Computed values

| Crystal | Case | Method | Remark | Result |
|---|---|---|---|---|
| Rh_3 cluster on the clean m-HfO<sub>2</sub>(-111) surface | most favorable adsorption geometry found, cluster unreacted with the surface | r2SCAN+rVV10 | this method missed its lab check | formation energy per metal atom (reference: bulk metal) 2.26 eV; average energy per atom needed to remove all atoms of the cluster from the surface to vacuum as free atoms 3.52 eV |
| Cl in place of Al at the RuAl(110) / TaN(0001) (WC-type, Ta-terminated) coincidence interface | one impurity atom per 1.51 nm², near-coincidence match of 6:10 surface cells, in-plane rotation 24.7°, misfit accommodated by straining TaN 1.6% and -0.5% | DFT (r2SCAN) | this method missed its lab check; an idealized interface, with no sites tried inside the TaN; its electronic state is unsure; the host has moments that may be an artifact; may not be fully relaxed; the conductor would break within itself first | change in ideal work of separation per segregant atom, Rice-Wang thermodynamic model, segregant on the TaN fracture surface (negative if embrittling) -3.45 eV; areal change in work of separation caused by the solute (negative if embrittling), solute on the TaN fracture surface -0.37 J/m² |
| Ge–O bond cleavage in Ge(OH)<sub>3</sub>-OGe(OH)<sub>3</sub> (a cluster model of GeO<sub>2</sub>) by aqueous NH<sub>2</sub>OH attacking through its O atom | 1 M etchant, 3 more waters treated explicitly, associative channel | ωB97M-V/SMD//B3LYP-D4 | this method missed its lab check | G<sub>rel</sub> of the reactant complex (RC) at 25 °C, with the infinitely separated reactants set to zero 10.2 kJ mol⁻¹; G(TS1) − G(separated reactants) for Ge–O formation at 25 °C 29.7 kJ mol⁻¹; free energy of intermediate 1 (adduct) at 25 °C with respect to the separated reactants 6.6 kJ mol⁻¹; TS2 free energy referenced to the free reactants (H-transfer step, T = 25 °C) 52.6 kJ mol⁻¹; G(INT2, adduct) − G(separated reactants) at 25 °C 43.4 kJ mol⁻¹; ΔG‡ for Ge-O bond cleavage via TS3 measured from the separated reactants at 25 °C 49.6 kJ mol⁻¹ |
| gas-phase dissociation SiMe2(NHtBu) → SiMe(NHtBu) + CH3 | - | r2SCAN-D4//ωB97X-D3(BJ) | not checked against measurements | 0 K bond dissociation energy 2.09 eV |
| the gas-phase dissociation YMe2(OH)⁺ → YMe(OH)⁺ + CH3 | - | ωB97M-V//ωB97X-D3(BJ) | not checked against measurements | reaction energy for dissociation at 0 K 0.72 eV |
| 3C-SiC:Sb (F-43m, 0.926% of Si sites, [Sb] = 4.5×10²⁰ cm⁻³) | neutral dopants arranged periodically, fixed undoped r2SCAN cell, without spin-orbit interaction | TASK on r2SCAN geometries | the same calculation in HSE06 missed its lab check | Fermi energy measured from the top of the valence band 2.290 eV; electron conductivity effective mass 0.309 m0; bare free-carrier plasmon energy 1.41 eV |
| fluorine-on-oxygen substitutional defect in amorphous indium-gallium-zinc oxide (In:Ga:Zn molar ratio of 10:1:1) | oxygen site, original nearest neighbors: Ga 1.86 Å, In 2.18 Å, In 2.24 Å, In 2.28 Å | DFT (r2SCAN) | a learned potential made the glass; not checked against measurements; one site in one model; includes a lasting rearrangement of the glass | O vacancy filling energy relative to ½F<sub>2</sub> (q = 0 empty, q = +1 filled, E<sub>F</sub> at the CBM, negative if exothermic) -5.22 eV; O vacancy filling energy relative to ½F<sub>2</sub> (q = +2 empty, q = +1 filled, E<sub>F</sub> at the CBM, negative if exothermic) -4.57 eV |
| 4H-silicon carbide | magnesium-for-carbon substitution, 4H polytype, quasi-cubic C site, neutral charge state, Mg relaxed off-site into an interstitial–vacancy-like pair, directionally averaged | PBEsol (partly with r2SCAN force constants) + T-matrix and Boltzmann transport | the same calculation in r2SCAN missed its lab check; from a small supercell, whose images affect the defect strongly | lattice thermal conductivity (LTC) with 1 × 10^17 defects/cm^3 at T = 300 K 423 W/(m·K); lattice thermal conductivity at 300 K for a defect concentration of 1 × 10¹⁸ cm⁻³ 402 W/(m·K); phononic thermal conductivity at 300 K with 1 × 10¹⁹ defects per cubic centimetre 299 W/(m·K); κ<sub>ph</sub> (T = 300 K, N<sub>def</sub> = 1 × 10²⁰ cm⁻³) 145 W/(m·K) |
| Ti(CH<sub>3</sub>C(CH<sub>2</sub>)CH<sub>3</sub>)Cl<sub>3</sub>(ads) on Al<sub>3</sub>Ti(110) (Al termination) | - | rev-vdW-DF2 | - | smallest bond length between Ti of the adsorbate and Al of the surface 2.74 Å; shortest bond from adsorbate Ti to surface Ti 2.74 Å; smallest bond length between C of the adsorbate and Al of the surface 2.09 Å; smallest bond length between Cl of the adsorbate and Al of the surface 2.33 Å; internal Ti-C bond length of the adsorbate 2.42 Å; longest C-C bond length in the adsorbate 1.55 Å |
| chlorine–tantalum neutral-atom pair in isolation | lowest-energy electronic solution found, classical scattering integral over the repulsive part of the pair potential, energy as E<sub>CM</sub> | scalar-relativistic LDA | not checked against measurements | momentum-transfer cross section at 100 eV 4.06 Å²; momentum-transfer cross section at 300 eV 2.53 Å²; momentum-transfer cross section at 1000 eV 1.35 Å²; momentum-transfer cross section at 3000 eV 0.696 Å² |
| gaseous Zn(NH2) | name: amidozinc | ωB97M-V//ωB97X-D3(BJ) | - | Zn 4s character of the excess-electron orbital in the relaxed anion 61 %; N 2p character of the excess-electron orbital in the relaxed anion 20 %; N 2s character of the excess-electron orbital in the relaxed anion 4 %; fraction of the relaxed anion's excess-electron orbital outside the occupied free-atom shells 14 %; root-mean-square (RMS) radius of the orbital occupied by the extra electron in the geometry-optimized anion 2.2 Å |
| Cd dissolved interstitially in low-k organosilicate glass (SiCOH) with two CH3 groups for every three Si | for q = 0, averaged over cells with only the lowest-energy site of each counted | DFT (r2SCAN) | not checked against measurements; the glass is a bond-switching model | formation energy in the Cd-rich limit (bulk Cd reference) 1.03 eV; solution energy relative to a free Cd atom -0.04 eV |